DFT results

1. SrScP [P4/nmm], point defect Cl_{P}, 1-in-8 replacement: r2SCAN+rVV10 substitutional energy 0.54 eV
2. GeSiN2O [Pc], Se substituting for O (next to 1 Ge and 1 Si), 1 in 8: PBEsol (remark: doubtful: the cell isn't fully relaxed) substitutional energy 4.74 eV
3. GaAl₂BAs₄ [R3m], point defect Ge_{Ga}, 1-in-4 replacement: PET-OMat-S (machine-learned potential) substitutional energy 1.01 eV
4. In₃GaAs₄ [Pm], point defect Sn_{As} (site 4 of 4), 1-in-16 replacement: PBEsol substitutional energy 1.27 eV
5. orthorhombic RuB₂, point defect Ti_{Ru}, 1-in-8 replacement: AM05 (remark: doubtful: it includes the strain energy of another functional's geometry) substitutional energy -0.82 eV
6. Ba₂Ag₄SbAs₃ [C222], point defect Sn_{As} (5-fold site), 1-in-9 replacement: PBEsol substitutional energy 0.58 eV
7. BaAgBi [P63/mmc], La substituting for Ba, 1 in 8: MACE-MPA-0+D3(BJ) (machine-learned potential) substitutional energy 0.18 eV
8. BeZnSe₂ [P-4m2], point defect Cl_{Se}, 1-in-16 replacement: r2SCAN substitutional energy 2.11 eV
9. LaPt₄Zn [F-43m], point defect Ag_{Pt}, 1-in-16 replacement: r2SCAN substitutional energy 0.94 eV
10. CsVN2 [Fd-3m], Zr substituting for V, 1 in 8: MS-B86bl (remark: doubtful: it includes the strain energy of another functional's geometry) substitutional energy 0.12 eV
11. PtPd₃Al₃Si [R3], point defect Ni_{Pt}, 1-in-4 replacement: PBEsol substitutional energy 0.80 eV
12. In2Ge2O7 [Fd-3m], P substituting for In, 1 in 8: r2SCAN substitutional energy 2.62 eV
13. MgNiAu₆ [P4/mmm], point defect Ca_{Mg}, 1-in-4 replacement: PBEsol substitutional energy -0.05 eV
14. La₂PtAl₃ [R-3m], point defect Zn_{Al}, 1-in-12 replacement: PBEsol substitutional energy 0.36 eV
15. CaNbO3 [R3c], Fe substituting for Ca, 1 in 6: r2SCAN+rVV10 substitutional energy 4.97 eV
16. MnIr₃Al₂ [P-3m1], point defect Ge_{Al}, 1-in-12 replacement: HSE06 (remark: doubtful: it includes the strain energy of another functional's geometry) substitutional energy 1.44 eV
17. Cu3BiS4 [Pmn21], Mo substituting for Bi, 1 in 4: PET-MAD-S 1.6 (machine-learned potential) substitutional energy -1.43 eV
18. SnHg₃S₄ [I-42m], point defect Cu_{Sn}, 1-in-4 replacement: r2SCAN substitutional energy -0.70 eV
19. In₄Ga₄P₃As₅ [P3m1], point defect Si_{Ga} (site 3 of 4), 1-in-12 replacement: r2SCAN+SOC (remark: doubtful) substitutional energy 1.56 eV
20. Ba3ScNb2O9 [P-3m1], Cs substituting for Ba (site 2 of 2), 1 in 6: HSE06 substitutional energy 2.32 eV
21. HNiOF [R3m], point defect Bi_{Ni}, 1-in-7 replacement: HSE06 (remark: doubtful: it includes the strain energy of another functional's geometry) substitutional energy 4.14 eV
22. HfTi3C2As2 [P3m1], Ta substituting for Ti (site 1 of 3), 1 in 12: PBEsol substitutional energy 0.29 eV
23. V₃Al [Pm-3n], point defect Pd_{Al}, 1-in-8 replacement: r2SCAN (remark: doubtful) substitutional energy -0.11 eV
24. ScCuZnAl [F-43m], point defect Ti_{Sc}, 1-in-8 replacement: PBEsol substitutional energy 0.73 eV